First-principles data

HSE06 on r2SCAN geometries run on low-density a-InGaZnO4 model with ρ = 4.75 g·cm⁻³, O atom (bonded to 2 Ga and 1 Zn at 1.81 to 1.93 Å), defect-free, quenched sample 4 (remark: such values missed their lab check; a learned potential made the glass) finished: quadrupole coupling C_Q of ¹⁷O = 4.50 MHz
r2SCAN run on amorphous phase of In-Ga-Zn-O with 2:2:1 cation stoichiometry, O atom (bonded to 1 In and 2 Ga; 3.29 Å from the defect) at interstitial H (charge +1; as a hydroxyl; nearest metals In at 2.6 Å, Ga at 2.6 Å, In at 2.7 Å, Ga at 2.7 Å and Ga at 3.0 Å) (remark: such values missed their lab check; a learned potential made the glass) finished: quadrupole coupling C_Q of ¹⁷O = 5.56 MHz, field-gradient asymmetry η = 0.31